* Y2InCl7 (Pnma): r2SCAN+rVV10 formation energy -2.38 eV/atom
* C18H34CoN4O14 (P-1): r2SCAN+rVV10 bulk over shear modulus 2.38, longitudinal sound speed 4.17 km/s, transverse sound speed 2.17 km/s, mean sound speed 2.42 km/s, Debye temperature 351 K, minimum lattice thermal conductivity 1.1 W/(m K)